Simulation summary

Crystal  Space group  Case  Functional  Remark  Result
Al(CH3)3 adsorbed on Rh(211) with an Cl precoverage of 5.6 nm⁻²  -  surface cell area 1.07 nm²  rev-vdW-DF2  a bond is so stretched that an adsorbate may be little more than its pieces; an adsorbed state may be short-lived; it may split as it lands  adsorbate net charge from Bader charge analysis 1.14 e; Δφ on adsorption -0.50 eV; upper end of the adsorbate's harmonic vibrational spectrum 3057 cm-1
outward diffusion of O at the Si/Ti-terminated TiSi(210) surface  -  axes b < c < a, the most weakly bound atom of an adsorbed layer of 10.3 O atoms/nm² (10 per cell), with the others left on the surface, from its most stable site 2.15 to 4.3 Å deep to that up to 2.15 Å deep  rev-vdW-DF2 + harmonic transition-state theory  not checked against measurements  lg(k/s⁻¹) at 200 °C 5.5; lg(k/s⁻¹) at 300 °C 6.7; lg(k/s⁻¹) at 400 °C 7.6
third transition state in the aqueous cleavage of the Ge-O bond of Ge(OH)3-OSiH3 (a cluster model of SiGe's oxide) by HF  -  6 further explicit waters, etchant at 1 mol/L, associative path; at this point: Ge-O breaks  ωB97M-V/SMD//B3LYP-D4  -  Wiberg bond index of the Ge–O bond to the leaving group 0.14; IAO atomic charge at the Ge centre 1.79 e; charge of the departing O atom in the intrinsic atomic orbital basis -0.88 e
reaction Si(SiH3)3-SiH3 + NH2O⁻ (Si-Si cleavage, aqueous, Si cluster model)  -  associative pathway, 3 additional explicit waters, etchant concentration 1 mol/L  ωB97M-V/C-PCM//B3LYP-D4  this method missed its lab check  ΔGRC relative to isolated reactants (T = 25 °C) 29.4 kJ/mol; relative Gibbs energy of TS1 (Si-O formation, 25 °C, separated reactants taken as zero) 33.9 kJ/mol; Gibbs energy change from the separated reactants to the first intermediate (adduct) at 25 °C 15.7 kJ/mol; ΔG(TS2, Si–Si cleavage) vs. separated reactants at 25 °C 70.4 kJ/mol; Gibbs free energy of the second intermediate (bond cleaved, new group on the central atom) relative to the separated reactants at 25 °C 52.3 kJ/mol; Gibbs free energy of TS3 (H transfer) relative to the separated reactants at 25 °C 81.9 kJ/mol
Ga-Zn-O in the amorphous phase (Ga:Zn at. ratio 1:1)  -  Ga atom (bonded to 4 O; 3.74 Å from the defect) at interstitial H (charge +1; as a hydroxyl; nearest metals Zn at 2.3 Å, Ga at 2.6 Å, Ga at 2.6 Å, Zn at 2.6 Å and Zn at 2.7 Å)  HSE06 on r2SCAN geometries  such values missed their lab check; a learned potential made the glass  C_Q(⁷¹Ga) 15.3 MHz
(001)-oriented anatase TiO2 after surface hydroxylation (4.7 × 10¹⁴ terminal OH groups/cm²)  -  O atom (in C4H11O3Ti; bonded to C and Ti, and to Ti of the surface) of the adsorbed product of the step O-Ti(OEt)3* + H2O → O-Ti(OH)(OEt)2* + EtOH (earlier: Ti(OEt)4 monomer binds at O-H and loses OEt as EtOH), coverage = 0.78/nm2  r2SCAN on r2SCAN+rVV10 geometries  the real surface's full reconstruction is left out; the product may have lower forms  net Bader charge of the oxygen atom in the ground state -1.17 e; q_Bader(O) with the core hole (hole charge included) -0.73 e; Bader electron gain ΔN of the adsorbate in response to core ionization (overestimates the transferred charge) 0.29
oxygen vacancy in 4:1:1 amorphous In-Ga-Zn oxide (In:Ga:Zn cation ratio)  -  site-averaged  DD-PBE0  a learned potential made the glass; not checked against measurements; some of its traps are shallow in r2SCAN, and may ionise in a larger cell; leaves out sites that trap nothing; at some sites another trap is over 1 eV lower  (+2/0) thermodynamic transition level below the conduction band edge -0.10 eV
Si(100)-(2×1), with one F on each dimer atom  -  N atom (in C8H24N4Ta; bonded to 2 C and Ta; N-C 1.45 Å, N-Ta 2.00 Å; one of 2 alike) of reacted Ta(NMe2)5 (split into C8H24FN4Ta (with F from the slab, with no bond to the surface) and C2H6N (on Si)), coverage 0.85 per nm²  r2SCAN ΔSCF on r2SCAN+rVV10 geometries  not checked against measurements; other products may be lower  nitrogen 1s core-level binding-energy shift relative to N bonded to 2 C and Ta in gaseous Ta[N(CH3)2]5, mean of 5 atoms of this kind 0.79 eV; ΔEIS(N 1s) relative to N bonded to 2 C and Ta in gaseous Ta(NMe2)5, averaged over 5 such atoms 1.61 eV; final-state (screening) part of the N 1s shift relative to N bonded to 2 C and Ta in gaseous Ta(NMe2)5, a mean over 5 such atoms -0.82 eV
RuSi  Pm-3m  Na migration by the vacancy mechanism, on Ru's site, paired with a vacancy of Ru  PBEsol on r2SCAN geometries  not checked against measurements  solute–vacancy binding energy (positive = attractive) 0.21 eV
aluminium nitride  -  Li-S pair (Li_Al–S_N), charge -1, atom: Al with 3 N at 1.86 to 1.87 Å and 1 S at 2.18 Å, 2.2 Å from the defect  PBEsol ΔSCF on r2SCAN geometries  such values missed their lab check, which had only other elements  Al 2p core-level binding energy shift from the defect-free crystal -0.34 eV
reaction AlH3(N(CH3)3)* → AlH3* + N(CH3)3* on Al-terminated RuAl(100) precovered with 2.5 acac per nm²  -  1.61 nm² cell, acac: acetylacetonate  r2SCAN+rVV10//rev-vdW-DF2  the same calculation in rev-vdW-DF2 missed its lab check on clean surfaces' barriers; the barrier may be too high, as the path starts above the reactants' lowest state  activation barrier relative to the adsorbed reactant 1.00 eV; saddle-point energy with respect to the gaseous reactant -1.15 eV
aqueous conversion of [Cr(C3H3O4)(H2O)4]²⁺ (octahedral, quartet, ligand bound by 2 carboxyl O, protonated at carboxyl O) to [Cr(C3H3O4)(H2O)5]²⁺ (octahedral, quartet, ligand bound by 1 carboxyl O, protonated at carboxyl O)  -  balanced by liquid water; ligand, in any protonation state: malonate  r2SCAN-D4/SMD//B3LYP-D4 with no outer waters  not checked against measurements  standard Gibbs energy change at 25 °C -4.2 kJ/mol
alpha-cristobalite SiO2 (101) surface carrying 4.9 × 10¹⁴ single silanols/cm²  -  band of the Si-O stretch of O bonded to Al and Si (mixed with the Al-O stretch of O bonded to Al and Si; one mode per cell) at the reacting site after the step Al-O-H* + HfCl4 → Al-O-HfCl3* + HCl (earlier: AlMe3 monomer binds at O-H and loses Me as CH4, then H2O replaces the grafted group's Me with OH, releasing CH4 (twice)), cell area 1.6 nm²  r2SCAN+rVV10  such values missed their lab check in r2SCAN+rVV10; the product may have lower forms  harmonic wavenumber 1131 cm-1; harmonic band position after H → D exchange 1132 cm-1
SiHI2(ads) → SiI2(ads) + H(ads) on Ti5Si3(0001) with mixed Si/Ti termination  -  -  harmonic transition-state theory on optB88-vdW//rev-vdW-DF2  the same calculation in rev-vdW-DF2 missed its lab check on barriers; the program warned about an electronic state  base-10 logarithm of the forward reaction rate constant in s⁻¹ at 200 °C 10.1; base-10 logarithm of the forward reaction rate constant in s⁻¹ at 300 °C 10.7; base-10 logarithm of the forward reaction rate constant in s⁻¹ at 400 °C 11.1; log10(k_rev/s⁻¹) at 300 °C, per site at unit coverages 2.4
thermal ALD of Ru on Ru(10-11) from Ru(EtCp)(dmpd), then H2  -  doses: 10 Pa for 2 s then 100 Pa for 10 s, with 5 s purges, dmpd: 2,4-dimethylpentadienyl  a mean-field microkinetic model on r2SCAN+rVV10//rev-vdW-DF2 (worse than guessing on published processes)  this model missed its lab check; the model has no sink for the precursor's carbon, so any that stays limits growth; no growth of Ru, with solid C favoured; that may be false, as this functional puts deposition too far uphill  net Ru loading per cycle at T = 100 °C 0.00 atoms/nm²; net Ru loading per cycle at T = 200 °C 0.00 atoms/nm²; net Ru loading per cycle at T = 300 °C 0.00 atoms/nm²; net Ru loading per cycle at T = 400 °C 0.040 atoms/nm²
monoclinic (P21/c) HfO2 with Si on 3.12% of the cation sites and Ce on 3.12% of the cation sites  -  stress-free, one quasi-random Hf30SiCeO64 cell  DFT (PBEsol)  not checked against measurements  ε∞ (mean) 4.99